Simulation summary

We ran r²SCAN+rVV10 on C2/m TaAs2(100) on R-3m SrUO4(01-12) and found that its d_min (film–substrate) is 1.87 angstrom and its interface dipole Δ is 0.76 eV.
When a film of Co2AlSi2(11-20) on PbZrO3(100) is calculated with r²SCAN+rVV10, the d_min (film–substrate) is 1.73 angstrom and the interface dipole Δ is 1.27 eV.
When a film of NiSi2(110) on SiC2N4(110) is calculated with r²SCAN+rVV10, the d_min (film–substrate) is 1.87 angstrom and the interface dipole Δ is 0.37 eV.
When a film of Mo2C(101) on RbTmO2(0001) is calculated with r²SCAN+rVV10, the d_min (film–substrate) is 3.48 angstrom and the interface dipole Δ is 3.00 eV.
We ran r²SCAN+rVV10 on a film of PdCu3(100) on TlCl(100) and found that its d_min (film–substrate) is 2.71 angstrom and its interface dipole Δ is 1.18 eV.
We ran r²SCAN+rVV10 on a film of Pa(101) on As2Te3(100) and found that its d_min (film–substrate) is 2.79 angstrom and its interface dipole Δ is -0.77 eV.
When a film of Ru(10-11) on BAs(110) is calculated with r²SCAN+rVV10, the d_min (film–substrate) is 2.09 angstrom and the interface dipole Δ is 0.10 eV.
We ran r²SCAN+rVV10 on a film of AlB2-type YSi2(10-10) on Bi2TeO6(111) and found that its d_min (film–substrate) is 1.64 angstrom and its interface dipole Δ is 0.85 eV.
We ran r²SCAN+rVV10 on P63/mmc Zn(0001) on R-3 CaSnO3(0001) and found that its d_min (film–substrate) is 2.67 angstrom and its interface dipole Δ is 2.58 eV.
We ran r²SCAN+rVV10 on a film of cubic C(110) on YF3(010) and found that its d_min (film–substrate) is 2.68 angstrom.
We ran r²SCAN+rVV10 on P213 CoSi(110) on I-42d CuGaS2(110) and found that its d_min (film–substrate) is 2.16 angstrom and its interface dipole Δ is 0.19 eV.
We ran r²SCAN+rVV10 on a film of PbTe(100) on cubic C(100) and found that its d_min (film–substrate) is 2.17 angstrom.